Simulation summary

When Sn2PbSi (space group P3m1, no. 156) (at 1.5 GPa) is calculated with LDA, the DOS within ~0.2 eV of EF is 0.142 states/eV per atom.

When WTa2S5Te (space group Cm, no. 8) is calculated with r2SCAN+D3(BJ), the calculated density is 7.528 g/cm³, the average nearest-neighbor distance is 2.462 angstrom, the length of lattice vector a is 12.96 angstrom, the b lattice parameter is 3.328 angstrom, the cell parameter along the c axis is 10.04 angstrom and the angle β between the conventional lattice vectors a and c is 121.8 degrees.

When In4AlGaAs4Sb2 (space group P1, no. 1) is calculated with r²SCAN, the volume is 28 A^3/atom.

When Zr2Sn2PtS10 (space group P-3m1) is calculated with TM (remark: doubtful: it includes the strain energy of another functional's geometry), the enthalpy of formation is -1.0 eV per atom.

When L21 FeCo2Ge (+1.6% uniaxial strain along [111], other dimensions held) is calculated with LAK, the DOS within ~0.2 eV of EF is 0.148 states/eV per atom, the DOS spin polarization near EF is 98.88 % and the largest single-site spin moment (m_max) is 3.139 μ_B.

When BeTe (space group P-3m1, no. 164) is calculated with rev-vdW-DF2, the volume is 23 A^3/atom.

When Ca2ZrTiO6 (space group C2/m, no. 12) is calculated with rigid-ion Morse (force field), the volume is 12 A^3/atom.

We ran r2SCAN+D4 on cristobalite-type PNO (space group I212121, no. 24) (-1.6% uniaxial strain along [100]) and found that its lowest Γ-point phonon frequency excluding acoustic modes (imaginary reported as negative) is 240.2 cm-1, its one-third of the trace of the high-frequency dielectric tensor is 3.093 and its direction-averaged n(0) is 1.759.

When Sr3PbO4 (space group Amm2) (+4.5% biaxial strain in the (100) plane) is calculated with GGA-PBEsol, the energy relative to the unstrained structure is 30.12 meV/atom and the mean in-plane normal stress in the tension-positive convention is 5.412 GPa.

We ran GGA-PBEsol on LuScTe (space group P4/nmm, no. 129) and found that its DOS within ~0.2 eV of EF is 0.849 states/eV per atom, its Voigt–Reuss–Hill shear modulus is 34.85 GPa, its Young's modulus (Voigt–Reuss–Hill average) is 90.74 GPa, its single-crystal elastic constant C11 is 99.97 GPa, its single-crystal elastic constant C12 is 67.98 GPa and its single-crystal elastic constant C13 is 57.96 GPa.

We ran vdW-DF2 on Sn5S2Te3 (space group Cm, no. 8) (+2% biaxial strain in the (001) plane) (remark: doubtful: it relaxed to a cell whose proportions differ from the given one's by over 8%) and found that its volume is 36 A^3/atom.

When B5N3PAs (space group Imm2, no. 44) is calculated with BLYP, the calculated smallest direct gap is 0.649 eV.

We ran LDA on Ti2Rh (space group I4/mmm, no. 139) (-0.5% biaxial strain in the (100) plane) and found that its calculated Eg is 0.0 eV. When unstrained Ti2Rh (phase not stated) is measured, the band gap is 0 eV (a metal, no gap).

When HfZrGe2O8 (space group Cm, no. 8) is calculated with r²SCAN, the lowest Γ-point phonon frequency excluding acoustic modes (imaginary reported as negative) is 91.63 cm-1, the one-third of the trace of the high-frequency dielectric tensor is 3.916 and the direction-averaged n(0) is 1.979.

We ran GGA-PBEsol on SrCaZn2Cl8 (space group I-4) (remark: without LO-TO splitting) and found that its maximum zone-center phonon frequency (no LO-TO splitting) is 289 cm-1.

We ran r2SCAN+rVV10 on η-Ti3N2 and found that its volume is 11 A^3/atom.

When rutile HfO2 (space group P42/mnm, no. 136) is calculated with PET-MAD-S 1.6 (machine-learned potential), the highest Γ-point phonon frequency of the simulation cell is 799.2 cm-1.

When Ca2ZnO3 (space group Pnma, no. 62) is calculated with GGA-PBEsol (remark: doubtful), the directional harmonic mean hole mass ⟨1/mh*⟩⁻¹ is 5.450 m0.

When ScAl3Ir4 (space group Im-3m, no. 229) is calculated with TPSS (remark: doubtful: it includes the strain energy of another functional's geometry), the enthalpy of mixing ΔH_mix from the Pm-3m end members ScIr and AlIr is 5.159 meV/atom.

We ran r2SCAN+rVV10 on GeGa2Te4 (space group R-3m, no. 166) and found that its DOS within ~0.2 eV of EF is 0.313 states/eV per atom.

When Bi8Te9S3 (space group Pm, no. 6) is calculated with rVV10, the volume is 35 A^3/atom.

We ran HSE06+D3(BJ) on Ca2GaAl (space group R3m) (on the lattice of Ba2GaAl) and found that its calculated Eg is 0.0 eV.

When Y2Ag2Ga (space group Cmmm, no. 65) is calculated with HSE06, the Debye temperature from elastic constants is 227.9 K.

We ran PBEsol+SOC on YFeB2O6 (space group R-3, no. 148) (remark: not the ground state) and found that its magnetization M is 0.5 μB/atom.

We ran TASK on GaCl3 (space group P-1) (at 1.5 GPa) and found that its calculated Eg is 5.4 eV.

When InSbSe2 (space group R-3m, no. 166) is calculated with GAM, the volume is 31 A^3/atom.

When La3AlO (space group Pm-3m) (+1.12% shear strain between [110] and [001]) is calculated with PET-MAD-S 1.6 (machine-learned potential), the lowest Γ-point phonon frequency excluding acoustic modes (imaginary reported as negative) is 70.89 cm-1.

When MgPtCu2 (space group P4/mmm, no. 123) is calculated with PET-OMat-S (machine-learned potential), the bulk modulus B is 130 GPa.

We ran r²SCAN on MnInNO (space group Pmc21) (remark: not the ground state) and found that its magnetization M is 1.2 μB/atom.

When In3GaP3As (space group Pm) (-1.5% biaxial strain in the (001) plane) is calculated with HSE06 (remark: without LO-TO splitting), the maximum zone-center phonon frequency (no LO-TO splitting) is 358 cm-1.

We ran TM on TiTaCo2Si2 (space group Amm2) and found that its volume is 13 A^3/atom.

We ran revM11 on 3R-InCuO2 and found that its calculated Eg is 7.8 eV.